Compound	System	Method	Remark	Result
In-Ga-Zn oxide (amorphous, 3:1:2 metal atomic ratio)	O atom (of a hydroxyl; neighbours Ga at 1.89 Å (which has 4 O), In at 2.13 Å (5 O); H at 0.977 Å; 0.98 Å from the defect) at interstitial H (charge -1; as a hydroxyl; nearest metals Ga at 2.4 Å, In at 2.6 Å, In at 2.7 Å, Zn at 3.3 Å and In at 3.6 Å)	HSE06 on r²SCAN geometries	such values missed their lab check; a learned potential made the glass; it may ionize in a larger cell; metals trap two of the electrons, and in HSE06 such forms are almost never as stable as charge +1	quadrupole coupling C_Q of ¹⁷O 7.88 MHz; field-gradient asymmetry η 0.64
added Li atom in a-Si:H (H content 10 at.%)	q = +1 e, Fermi level in mid-gap, arithmetic mean over the global-minimum sites of the cells	r²SCAN+rVV10 on r²SCAN geometries	not checked against measurements; a learned potential made the glass; the glass settled further in some cells	solution energy (against bulk Li) -0.94 eV; solution energy (against a free Li atom) -2.56 eV